Simulation summary

| compound | system | functional | remark | result |
|---|---|---|---|---|
| amorphous oxide of In and Ga in the atomic ratio 2:1 | In atom (with a share of the trapped electrons; neighbours O at 2.15, 2.26 and 2.31 Å; nearest metal Ga at 2.86 Å; 1.5 Å from the defect) at an O vacancy (charge 0; the missing O was bonded to 1 In and 2 Ga; nearest metals In at 1.5 Å, Ga at 1.9 Å, In at 3.2 Å, Ga at 3.2 Å and Ga at 3.4 Å) | r²SCAN | such values missed their lab check, which had only other elements; a learned potential made the glass; includes a lasting rearrangement of the glass; the sign means little, as η is near 1 | ¹¹⁵In C_Q 370 MHz; electric-field-gradient (EFG) asymmetry η 0.86 |
| amorphous oxide of In and Zn in the atomic ratio 2:1 | In atom (bonded to 6 O; 3.70 Å from the defect) at an O vacancy (charge 0; the missing O was bonded to 2 In and 1 Zn; nearest metals In at 1.5 Å, In at 1.9 Å, Zn at 2.1 Å, Zn at 3.6 Å and In at 3.6 Å) | HSE06 on r2SCAN geometries | such values missed their lab check, which had only other elements; a learned potential made the glass; includes a lasting rearrangement of the glass | ¹¹⁵In C_Q 271 MHz |
| amorphous oxide of In and Ga in the atomic ratio 3:1 | In atom (bonded to 6 O at 2.10 to 2.44 Å), no defects, quench #8 | HSE06 on r2SCAN geometries | such values missed their lab check, which had only other elements; a learned potential made the glass | ¹¹⁵In C_Q 297 MHz |